Computed values

orthorhombic CaMg$_7$Cu$_5$ (space group No. 44) by DFT (r2SCAN) => C11 115 GPa, C12 40.4 GPa, C13 28.4 GPa, C22 127 GPa, C23 20.2 GPa, C33 130 GPa
orthorhombic V$_{12}$RhPt$_3$ (space group No. 47) by DFT (r2SCAN) => main component V$_{zz}$ of the EFG tensor at Rh 0.39 ×10²¹ V/m², electric field gradient asymmetry η at the rhodium nucleus 0.34
cubic Fr$_2$RbGaF$_6$ (space group No. 225) by DFT (r2SCAN) => main component V$_{zz}$ of the EFG tensor at Fr 0.00 ×10²¹ V/m², main component V$_{zz}$ of the EFG tensor at Rb 0.00 ×10²¹ V/m², main component V$_{zz}$ of the EFG tensor at Ga 0.00 ×10²¹ V/m², main component V$_{zz}$ of the EFG tensor at F 7.99 ×10²¹ V/m², electric field gradient asymmetry η at the fluorine nucleus 0.00
monoclinic YCu$_2$As$_2$O$_4$Te$_2$ (space group No. 12) by DFT (r2SCAN) => DOS(E$_F$) 0.18 per eV per atom
tetragonal W$_3$Mo$_4$Cr (space group No. 123) by DFT (r2SCAN) => size of the spin moment per chromium atom with spin-orbit interaction included 0.69 μ_B, total spin moment (SOC included) 0.21 μB per formula unit
NbVTe4 (space group P2/m) by r2SCAN+rVV10 => n(Nb 4d) per atom summed over filled states 4.2, occupied Nb 4d band centre relative to E$_F$ -2.66 eV, n(V 3d) per atom summed over filled states 3.9, occupied V 3d band centre relative to E$_F$ -1.59 eV, n(Te 5s) per atom summed over filled states 1.8, occupied Te 5s band centre relative to E$_F$ -11.19 eV
cubic SrCuGa (space group No. 198) by DFT (r2SCAN) => L* 82, CIELAB red-green coordinate a* -3, colour coordinate b* 2, CIELAB chroma C* 4
CsPbMgCl6 (space group P312) by r2SCAN+rVV10 shifted to the HSE06 gap => refractive index in the long-wavelength limit 1.85, high-frequency dielectric constant ε$_∞$ 3.42, refractive index at 589 nm 2.21, birefringence in the long-wavelength limit 0.062, optical anisotropy Δn (589 nm) 0.359, direct absorption onset at α = 1 μm⁻¹ 0.92 eV
orthorhombic KAuCO$_3$ (space group No. 73) by DFT (r2SCAN) => mean K Bader volume 19.1 Å3, mean Au Bader volume 20.8 Å3, mean C Bader volume 3.0 Å3, mean O Bader volume 14.6 Å3
cubic Zr$_4$Zn$_2$C (space group No. 227) by DFT (r2SCAN) => C11 222 GPa, C12 84.2 GPa, C44 52.0 GPa
monoclinic Ca$_2$Sb$_2$O$_2$Se$_3$ (space group No. 12) by DFT (r2SCAN) => electron effective mass m$_n$* (density of states) 0.76 m_e, conduction band effective density of states N$_c$ at 300 K 1.7e+19 cm⁻³, CB1–CB2 separation 1.32 eV, hole effective mass m$_p$* 0.27 m_e, hole density-of-states effective mass 0.40 m_e, effective valence band density of states (300 K) 6.3e+18 cm⁻³
PtBe (space group Pm-3m) by DFT (r2SCAN) => atomic volume 11.3 Å^3/atom
orthorhombic aluminium oxychloride (AlOCl) (space group No. 59) by r2SCAN+rVV10 => in-plane electron effective mass 0.39 m_e, electron effective mass m$_n$* (density of states) 0.40 m_e, conduction band effective density of states N$_c$ at 300 K 6.2e+18 cm⁻³, CB1–CB2 separation 1.08 eV, hole effective mass m$_p$* 1.9 m_e, in-plane m$_h$* 1.4 m_e
triclinic Ca$_2$Mn$_9$O$_{13}$ (space group No. 2) by r2SCAN+U => compression modulus 129 GPa
monoclinic Ba$_8$FeNb$_6$O$_{24}$ (space group No. 12) by r2SCAN+U shifted to the HSE06 gap => refractive index in the long-wavelength limit 2.20, high-frequency dielectric constant ε$_∞$ 4.83, refractive index at 589 nm 2.31, birefringence in the long-wavelength limit 0.072, optical anisotropy Δn (589 nm) 0.074, direct absorption onset at α = 1 μm⁻¹ 2.28 eV
tetragonal Ca$_4$MgPd$_3$ (space group No. 140) by DFT (r2SCAN) => main component V$_{zz}$ of the EFG tensor at Ca -1.19 ×10²¹ V/m², electric field gradient asymmetry η at the calcium nucleus 0.29, modulus of the calcium nuclear quadrupole coupling e²Qq/h 1.17 MHz, highest ν$_{NQR}$(Ca) 0.248 MHz, main component V$_{zz}$ of the EFG tensor at Mg 0.34 ×10²¹ V/m², electric field gradient asymmetry η at the magnesium nucleus 0.00